ordered Ta0.5Nb0.5C in Pmmn by rSCAN (remark: doubtful: it includes the strain energy of another functional's geometry) => formation energy per atom -0.74 eV atom⁻¹
lucabindiite (KAs4O6Cl) by hybrid DFT (HSE06) => calculated smallest direct gap 4.774 eV
CaIn2PbCl6 in R3 by DFT (r2SCAN) => lowest zone-center optical phonon frequency (negative if imaginary) 30.54 cm^-1, orientationally averaged electronic relative permittivity ε_r,∞ 3.555, isotropically averaged refractive index n(λ → ∞) 1.885
La2C2N4IBr in Pm by PET-OMat-S (machine-learned potential) => Voigt–Reuss–Hill shear modulus 33.60 GPa, modulus of elasticity (Hill average) 86.23 GPa, highest phonon frequency at q = 0 for the cell used in the calculation 2018 cm^-1, ΔH_mix relative to LaCN2Br (P21/m) and LaCN2I (P21/m) 4.850 meV per atom, Poisson's ratio (Hill) 0.283, longitudinal acoustic velocity (polycrystalline average) 4.624 km/s
BaAgAuGa2 in Imm2 by DFT (r2SCAN) => average volume per atom 23.2 Å³/atom
V6AlGe in Pm-3 by hybrid DFT (HSE06) => average volume per atom 13.3 Å³/atom
MnFe3 in Pm-3m by MEAM (force field) => average volume per atom 11.9 Å³/atom
paramontroseite vanadium dioxide, -2% biaxial strain in the (001) plane by DFT (LDA) => near-Fermi-level density of states (DOS, window half-width ≈ 0.4 eV) 0.495 states/eV per atom, near-E_F spin polarization 78.14 %, largest single-site spin moment (m_max) 1.103 μ_B
Bi4Se3STe2 in Pm by r2SCAN+D3(BJ) => D_calc 7.427 g cm⁻³, mean distance to the closest neighbouring atom 2.895 Å, lattice constant a 7.301 Å, b 4.214 Å, lattice parameter c 10.18 Å, lattice angle β of the conventional cell 103.8 °
Ti2NiGa in P4/mmm, on the lattice of Sc2NiGa by DFT-PBEsol => near-Fermi-level density of states (DOS, window half-width ≈ 0.2 eV) 1.364 states/eV per atom, average electron speed at the Fermi level 1.742 10⁵ m/s, near-E_F spin polarization 9.15 %, largest single-site spin moment (m_max) 0.311 μ_B, ħω_p (directional average) 3.135 eV, in-plane Drude plasma frequency 3.303 eV
LuCo2Ge2 in I4/mmm by DFT-PBEsol (remark: without LO-TO splitting) => maximum zone-center phonon frequency (no LO-TO splitting) 320 cm^-1
LiAgCu in P3m1 by DFT-PBEsol => (ρλ)_avg over directions 8.931 10⁻¹⁶ Ω m², ab-plane ρ × λ 7.240 10⁻¹⁶ Ω m², c-axis resistivity–mean free path product 16.76 10⁻¹⁶ Ω m², Poisson's ratio (Hill) 0.333, longitudinal acoustic velocity (polycrystalline average) 4.127 km/s, polycrystalline shear wave velocity 2.064 km/s
TiMoSi3C5 in P3m1, +2% biaxial strain in the (0001) plane by vdW-DF3-opt2 => average volume per atom 11.8 Å³/atom
Pd3Ir3GeSi2 in P-6 by SevenNet-0 (machine-learned potential) => compression modulus 199 GPa
K2PbSTe in P21/m by evGW0@r2SCAN => calculated band gap 2.18 eV
BaMgAuGa2 in Imm2 by PET-OMat-S (machine-learned potential) (remark: without LO-TO splitting) => maximum zone-center phonon frequency (no LO-TO splitting) 221 cm^-1
TaNiGa in F-43m, -2% biaxial strain in the (001) plane by DFT-PBEsol => average volume per atom 14.9 Å³/atom
AgAlTe2 in P3m1 by DFT (r2SCAN) (remark: without LO-TO splitting) => maximum zone-center phonon frequency (no LO-TO splitting) 298 cm^-1
BaCaAuGa in R3m by DFT (r2SCAN) => ab-plane electron-phonon resistivity at 300 K 49.56 micro-ohm cm, phonon-induced electrical resistivity in the c direction at 300 K 102.6 micro-ohm cm, total EPC strength λ 0.427, electron mean free path at 300 K 5.068 nm
Sr2P2O2S3 in C2/m by DFT-PBEsol => formation energy per atom -1.56 eV atom⁻¹
K3Ta2BiO9 in P-3m1 by DFT (r2SCAN) (remark: doubtful) => directionally averaged hole effective mass (harmonic mean) 1.419 m₀
Cu4SnSiS6 in Cm by SevenNet-0+D3(BJ) (machine-learned potential) => formation energy per atom -0.46 eV atom⁻¹
BaNbCuAs2 in I-4m2 by DFT (r2SCAN) => formation energy per atom -0.75 eV atom⁻¹
ZnZrO3 (zinc zirconate) in R-3 by PET-OMat-S (machine-learned potential) (remark: without LO-TO splitting) => maximum zone-center phonon frequency (no LO-TO splitting) 625 cm^-1
NbW2RuN4 in P3m1 by hybrid DFT (HSE06) => near-Fermi-level density of states (DOS, window half-width ≈ 0.2 eV) 0.399 states/eV per atom
Sc3In2Al2N7 in R-3m, +1% biaxial strain in the (0001) plane by PBE0 => average volume per atom 10.9 Å³/atom
NaAlPoTe in Ima2 by hybrid DFT (HSE06) (remark: doubtful: it includes the strain energy of another functional's geometry) => ΔH_mix relative to NaAlPo2 (I4/mcm) and NaAlTe2 (I4/mcm) 2.732 meV per atom
NaSr2LaSe4 in P2/m by DFT (LDA) => average volume per atom 27.7 Å³/atom
HfRu2B2 in I4/mmm, at 4 GPa by PET-MAD-S 1.6 (machine-learned potential) => lowest zone-center optical phonon frequency (negative if imaginary) 111.2 cm^-1
LaSc2H3At6 in Cm, on the lattice of LaSc2F3At6 by rVV10 => lowest zone-center optical phonon frequency (negative if imaginary) -68.90 cm^-1
Ta4Ti3 in P6/mmm, on the lattice of Ta4V3 by r2SCAN+SOC => near-Fermi-level density of states (DOS, window half-width ≈ 0.2 eV) 1.285 states/eV per atom
SiC (silicon carbide) in Cmmm, at 9 GPa by HSE06+D3(BJ) => calculated band gap 0.00 eV [observed: SiC (6H) at ambient pressure: band gap 3.0 eV (indirect, approximate)]